Computed values

According to r²SCAN with spin–orbit coupling, zirconium titanium selenide (Zr2TiSe6) (C2/m, No. 12) has a valence split off energy of 0.47 eV, a valence spin splitting of 0.00 meV, a valence spin splitting coefficient α of 0.00 eV Å, a conduction spin splitting of 0.00 meV and a conduction spin splitting coefficient α of 0.00 eV Å.

According to DFT-HSE06, sodium holmium scandium selenide (Na4HoSc3Se8) (R-3m, No. 166) (remark: 4f levels left out) has a computed band gap of 2.3 eV.